First-principles data

Calculations on a slab model of the orthorhombic Pca21 HfO2 (010) surface (free-standing, 6 cation layers) (bulk spontaneous polarization along [001], 1×2 surface supercell, clean faces) with r²SCAN+rVV10 (remark: this method missed its lab check) yield a change from the bulk in the spacing between cation layers 1 and 2 (counted from the surface, mean of both faces) of -3.4 %, a change from the bulk in the spacing between cation layers 2 and 3 (counted from the surface, mean of both faces) of 0.2 % and a change from the bulk in the spacing between cation layers 3 and 4 (counted from the surface, mean of both faces) of -0.6 %.